At the SOGGA level, a neutral sulfur monovacancy (next to 4 Ni) in rhombohedral Ni<sub>6</sub>AgS<sub>8</sub> [No. 148] (pure-element reservoirs, 30-atom supercell) (remark: doubtful: it includes the strain energy of another functional's geometry) shows a ΔE<sub>f</sub> of 1.0 eV.
According to LDA (VWN), the AuCu3-type UAl<sub>3</sub> (111) surface (12.2 Å thick) (remark: not the ground state; doubtful) has a DOS near E<sub>F</sub> (about ±0.2 eV) of 1.914 states/eV per atom and a degree of spin polarisation around E<sub>F</sub> of 48.80 %.
At the DFT-PBEsol level, the tetragonal Sr<sub>2</sub>Ca<sub>2</sub>SbBiO (100) surface [No. 107] (11.9 Å thick) shows an E<sub>vac</sub> − E<sub>F</sub> of 3.2 eV.
At the DFT (LDA) level, the (100) surface of ScPd2Cu [I4/mmm] (4.0 Å film) (remark: doubtful: it includes the strain energy of another functional's geometry) shows a specific surface energy of 2.1 J/m^2.